Computed values

Within r2SCAN on r2SCAN+rVV10 geometries, a surface Hf atom (bonded to 4 O, and to 2 Cl of the adsorbate; 0.8 Å below the adsorbate-free surface's top heavy atom) beside intact adsorbed BCl3 on bare (001) surface of monoclinic HfO2 (at a coverage of 0.95/nm²) (remark: the surface is metastable, as it has a lower form; at best metastable, as a reacted form is lower; a bond of the surface opens) is found to have a Bader charge on Hf in the ground state of 2.52 e and a Bader charge on core-ionised Hf, counting the hole's positive charge of 2.63 e.